{"compound": "CaCeBi2O6", "space_group": "Cm", "method": "DFT-r2SCAN", "mass density [g/cm^3]": 7.55, "energy of cohesion [eV atom⁻¹]": 5.14}